With r2SCAN+rVV10, we obtain for the reaction H2Se(g) → SeH* + H* (dissociative adsorption) at two neighbouring rebonded atoms at a step's foot (bare Si and bare Si) on 2×1-reconstructed Si(001) with rebonded SB steps, otherwise H-terminated (4.73 nm² slab cell) a Se-Si distance at the transition state (a bond that the reaction forms) of 3.32 Å, a H-Si distance at the transition state (a bond that the reaction forms) of 2.33 Å, a Se-H distance at the transition state (a bond that the reaction breaks) of 1.51 Å and a lower bound on the transition state's imaginary frequency of 20 cm-1.